Simulation summary

[PBEsol] In3AlAsSb3 (R3m), neutral As-on-In antisite (site 1 of 3), 32-atom cell, from the pure elements: E_form = 0.13 eV
[PBEsol+D3(BJ)] Bi6TeSe5 (P3m1), neutral Se vacancy (site 5 of 5), 36-atom cell, from the pure elements (remark: doubtful: it includes the strain energy of another functional's geometry): E_form = 2.04 eV
[RPBE] zinc-blende SiSn, V_Sn^{0}, 32-atom cell, Sn-rich (remark: doubtful: it includes the strain energy of another functional's geometry): E_form = 2.74 eV
[PET-MAD-S 1.6 (machine-learned potential)] Mg2 S3 Se1 Zn2 (#156), Mg_Zn^{0} (next to 1 S and 3 Se), 32-atom cell, from the pure elements: E_form = -1.09 eV
[LDA] Al1 Ga3 In1 N5 (#8), Al_i^{0}, 30-atom cell, from the pure elements (remark: doubtful: it includes the strain energy of another functional's geometry): E_form = 4.31 eV
[r²SCAN] PdS2, neutral S vacancy in a sheet, 24-atom cell, S-rich: E_form = 2.22 eV
[PBEsol] Al1 Ga3 Sb4 (#8), Al_Ga^{0} (site 4 of 4), 32-atom cell, from the pure elements: E_form = -0.01 eV
[PBEsol] O3 Pb1 Ti1 (#99), V_Pb^{0}, 30-atom cell, from the pure elements (remark: doubtful: it includes the strain energy of another functional's geometry): E_form = 4.19 eV
[AM05] C1 N1 Ta1 Ti1 (#123), V_Ta^{0}, 32-atom cell, from the pure elements (remark: doubtful: it includes the strain energy of another functional's geometry): E_form = 3.29 eV
[PBE+D3(BJ)] Ga2 S1 Se1 (#156), V_Se^{0} (site 1 of 4), 48-atom cell, from the pure elements: E_form = 2.52 eV
[r²SCAN] As1 In2 P1 (#115), In_i^{0}, 32-atom cell, from the pure elements (remark: doubtful: it includes the strain energy of another functional's geometry): E_form = 3.03 eV
[SCAN] L12 CoPd3, Co_Pd^{0}, 32-atom cell, Co-rich (remark: doubtful: it includes the strain energy of another functional's geometry): E_form = -1.44 eV
[PBE] GeO2 (Pa-3), neutral O vacancy, 24-atom cell, O-rich: E_form = 3.80 eV
[PET-OMat-S (machine-learned potential)] Pb3C2Ge (P3m1), neutral Pb vacancy (next to 1 C), 24-atom cell, from the pure elements: E_form = -0.49 eV
[MACE-MPA-0 (machine-learned potential)] F3 Rh1 (#167), O_i^{0}, 32-atom cell, Rh-rich: E_form = 2.43 eV
[MACE-MPA-0 (machine-learned potential)] Al1 B1 P2 (#160), V_B^{0}, 28-atom cell, from the pure elements: E_form = -0.01 eV